Calculated properties

formula & symmetry & system & functional & result \\
\hline
Ga5AlP4As2 & P3m1 & +2% [11-20] uniaxial strain & DFT (LDA) & calculated minimum direct energy gap 0.676 eV \\
CuNbO3 & C2/m & biaxial ε_∥ = -2%, (001) plane & DFT-PBEsol & lowest optical phonon frequency at Γ (imaginary shown as negative) 37.68 cm^-1 \\
Zn3RhGa2 & Immm & - & optB86b-vdW & density of states N(E) averaged over approximately E_F ± 0.2 eV 0.346 states/eV per atom \\
KLiNb2O6 & R3m & - & MACE-MPA-0 (machine-learned potential) & lowest optical phonon frequency at Γ (imaginary shown as negative) -33.67 cm^-1 \\